Within rev-vdW-DF2//r2SCAN+rVV10, the reaction AlMe3 → AlMe2* + Me* (AlMe3 = trimethylaluminium) at a full inhibitor layer of acetic acid (bound by AcOH + OH* → C2H3O2* + H2O; 5.4 per nm²), less one molecule per cell, on amorphous Al2O3 with 7.2 OH/nm² (supercell area of 1.11 nm²) (remark: not checked against measurements; one patch of a glass that a learned potential made; other bonds change too; the reference layer relaxed to a lower form; the slab has a lower form) is found to have an energy of the adsorbed products relative to the separated reactants of 0.46 eV. Within ωB97M-V//r2SCAN+rVV10, the reaction Cl* + H* → HCl(g) (recombinative desorption) at neighbouring atoms of two dimers in one row (Si-Cl and Si-H) on H/Si(001)-(2×1) (H on the remaining sites, one Sb at the other end of the first atom's dimer) (Sb not H-terminated, 2.36 nm² slab cell) (remark: not checked against measurements) is found to have a reaction energy including product desorption of 3.55 eV. The reaction Si-CH3 + HCl → Si-Cl + CH4 of one molecule with one Si-CH3 bond in carbon-doped oxide (SiCOH) with one CH3 for every three Si (amorphous Si30C10O55H30 model) (minimum encountered when sampling such bonds) was studied in PBE0-D3(BJ) on r2SCAN+rVV10 geometries (remark: the same calculation in r2SCAN+rVV10 missed its lab check on reaction energies; the glass is a bond-switching model), where its final-state energy relative to the free reactant molecule and pristine glass (by-product in the gas phase, negative if exoergic) equals -0.98 eV. Within optB88-vdW//r2SCAN+rVV10, the reaction aniline → NHPh* + H* (by N-H scission, opening one of the surface's Si-N bonds) on a-Si3N4 surface bearing 4.3 NH2 groups and 4.3 NH groups per nm² (supercell area of 1.16 nm²) (remark: not checked against measurements; its edge-sharing tetrahedra may be unusually reactive; one patch of a glass that a learned potential made; the slab has a lower form) is found to have an energy of the adsorbed products relative to the separated reactants of -0.80 eV. Within rev-vdW-DF2, the reaction tmeda* → CH3N(CH3)CH2CHN(CH3)CH3* + H* on Al/Ni-terminated NiAl(110) (tmeda: tetramethylethylenediamine) (remark: not checked against measurements) is found to have a ΔE_rxn (species adsorbed separately) of 0.24 eV. The reaction Hf(NMe2)4 → C8H23HfN4* + H* (by C-H scission; Hf(NMe2)4 = tetrakis(dimethylamido)hafnium) at a full inhibitor layer of isopropanol (bound by iPrOH → C3H7O* + ½ H2; 4.0 per nm²) on bare W(110) (1.48 nm² cell) was studied in r2SCAN+rVV10 (remark: not checked against measurements; other bonds change too), where its energy of the adsorbed products relative to the separated reactants equals -0.67 eV. Within RPBE//rev-vdW-DF2, the splitting of surface-bound SiCl into adsorbed chlorine and silicon atoms on Si-terminated tetragonal WSi2(112) (remark: not checked against measurements) is found to have a ΔE_rxn (species adsorbed separately) of -0.59 eV. Within r2SCAN+rVV10//rev-vdW-DF2, the reaction BCl2* → BCl* + Cl* on Mo(111) (remark: not checked against measurements) is found to have a ΔE_rxn (species adsorbed separately) of -1.56 eV. The reaction Hf(NMe2)4 → HfC8H24N4(H)* (in which the surface's O-H bond parts, with what it took from the surface in brackets; Hf(NMe2)4 = tetrakis(dimethylamido)hafnium) at a full inhibitor layer of ethanethiol (bound by EtSH + OH* → C2H5S* + H2O; 3.3 per nm²) on amorphous HfO2 with 6.7 OH/nm² (supercell area of 1.19 nm²) was studied in r2SCAN+rVV10 (remark: not checked against measurements; one patch of a glass that a learned potential made), where its energy of the adsorbed products relative to the separated reactants equals -1.45 eV. The reaction O-H* + Si(nPr)Cl3 → O-Si(nPr)Cl2* + HCl (Si(nPr)Cl3 = trichloro(propyl)silane) on SiOCH model surface of methylated a-SiO2 (2.8 Si-CH3/nm², 1.4 OH/nm²) (supercell area of 1.45 nm²) was studied in rev-vdW-DF2//r2SCAN+rVV10 (remark: not checked against measurements; one patch of a glass that a learned potential made; the slab may have a lower form), where its energy of the adsorbed products relative to the separated reactants equals -0.80 eV, its ΔE_rxn (separated reactants → separated products) equals -0.53 eV and its energy of desorption of the volatile product equals 0.28 eV. SiN(C(CH3)(NCH3))(CH3)* + I* formation from SiIN(C(CH3)(NCH3))(CH3)* on (110)-oriented, Ru/Si-terminated RuSi in its CsCl-type phase was studied in r2SCAN+rVV10//rev-vdW-DF2 (remark: not checked against measurements), where its ΔE_rxn (species adsorbed separately) equals 0.13 eV. the reaction CH2NH* → CH2* + NH* on Al-terminated RuAl(100) was studied in r2SCAN+rVV10//rev-vdW-DF2 (remark: not checked against measurements), where its ΔE_rxn (species adsorbed separately) equals 0.21 eV. Within optB88-vdW//r2SCAN+rVV10, the reaction [C2H3O2]* + Ru(dmbd)(CO)3 → [C2H3O2]Ru(dmbd)(CO)2* + CO (Ru(dmbd)(CO)3 = tricarbonyl(2,3-dimethylbutadiene)ruthenium) at a full inhibitor layer of acetic acid (bound by AcOH → C2H3O2* + ½ H2; 5.6 per nm²), less one molecule per cell, on bare TiN(100) (1.78 nm² cell) (remark: not checked against measurements; a spectator ligand has slipped on or left its metal) is found to have an energy of the adsorbed products relative to the separated reactants of 1.42 eV. dissociation of adsorbed CH3I into CH3* and I* on Al-terminated θ-CuAl2(001) was studied in optB88-vdW//rev-vdW-DF2 (remark: not checked against measurements), where its ΔE_rxn (species adsorbed separately) equals -1.71 eV. Within rev-vdW-DF2//r2SCAN+rVV10, the reaction SiH2CH3* → SiH* + CH4(g) (elimination from an adsorbed fragment; the group's CH3 leaves with one of its own H atoms) at two bonded surface atoms (Ge-SiH2CH3 and Ge-H) on otherwise hydrogen-covered germanium (110) surface (surface supercell of 1.36 nm²) (remark: not checked against measurements) is found to have a reaction energy including product desorption of 1.48 eV, a reaction energy to the adsorbed products, before desorption of 1.36 eV and an energy required to desorb the gaseous product of 0.12 eV. Within rev-vdW-DF2, the dissociation of adsorbed CNH to adsorbed NH and C on the Si termination of IrSi(011) (cell with b < a < c) (remark: not checked against measurements) is found to have a ΔE_rxn (species adsorbed separately) of 1.74 eV.